First-principles data

| Crystal | Symmetry | System | Method | Remark | Distance from the Ga atom to its nearest neighbour, S (charge +1) [Å] | Displacement of the Ga atom from the lattice site (charge +1) [Å] | Distance from the Ga atom to its nearest neighbour, S (charge -1) [Å] | Displacement of the Ga atom from the lattice site (charge -1) [Å] |
|---|---|---|---|---|---|---|---|---|
| Zn4SeS3 | P-43m | Ga on Zn's site, an ordered alloy | HSE06 | this charge state isn't settled | 2.31 | 0.02 | 2.51 | 1.16 |